First-principles data

1. CsCl-type LaP: DFT-r2SCAN formation energy per atom -1.4 eV per atom; vs experimental value: LaP (NaCl type, Fm-3m): formation enthalpy = -72.2 kcal/mol
2. Na2Hg7 (R-3m, rhombohedral): DFT-r2SCAN modulus of rigidity (G) 6 GPa, Young modulus 16 GPa
3. CsRu(CN)3 (R3m, rhombohedral): r²SCAN+rVV10 volume 17 A^3/atom
4. Zr2CI2 (R-3m): the bands' velocities (r²SCAN, with PBEsol's spin-orbit correction) unscreened free-carrier plasma energy (r2SCAN meta-GGA, any SOC correction included) 1.68 eV